Calculations on an In atom (neighbours O at 2.07, 2.08, 2.16 and 2.18 Å; nearest metal In at 3.15 Å; 1.9 Å from the defect) at an O vacancy (charge +1; the missing O was bonded to 2 In and 1 Ga; nearest metals In at 1.9 Å, In at 2.0 Å, Ga at 2.1 Å, Ga at 2.9 Å and In at 3.5 Å) in InGaZnO4 in a low-density amorphous state at 5.24 g/cm³ with LAK on r²SCAN geometries (remark: a learned potential made the glass; this form is never the stable one in HSE06) yield a s-channel spin population in the atom's projector augmented-wave sphere of 0.034 electrons, a np↑ − np↓ within the atomic PAW sphere of 0.050 electrons and an atomic d spin population ρd within the PAW radius of 0.015 electrons.